MACE-MPA-0 (machine-learned potential) run on Bi2Au3KRb2 (#166), at 3 GPa finished: lowest zone-centre optic mode frequency (negative when imaginary) = 25.43 cm-1
PET-OMat-S (machine-learned potential) run on Sn2Si2CGe3 (#25) finished: lowest zone-centre optic mode frequency (negative when imaginary) = 48.57 cm-1
r2SCAN+D3(BJ) run on ZrTiSe4 (P2/m), +3% biaxial strain in the (100) plane, other dimensions held finished: lowest zone-centre optic mode frequency (negative when imaginary) = -52.10 cm-1
Stillinger-Weber (force field) run on ordered Cd0.25Hg0.25Zn0.5Se (#111) finished: lowest zone-centre optic mode frequency (negative when imaginary) = 81.66 cm-1
MACE-MPA-0 (machine-learned potential) run on Zr3Te (#221) finished: lowest zone-centre optic mode frequency (negative when imaginary) = 124.2 cm-1
HSE06 run on SrIrSn (P4/nmm) finished: lowest zone-centre optic mode frequency (negative when imaginary) = 84.07 cm-1
PBEsol run on PdNiV4 (#65), -1.5% biaxial strain in the (001) plane finished: lowest zone-centre optic mode frequency (negative when imaginary) = 114.5 cm-1
LDA run on MoMgSrCaO6 (#216) finished: lowest zone-centre optic mode frequency (negative when imaginary) = -192.2 cm-1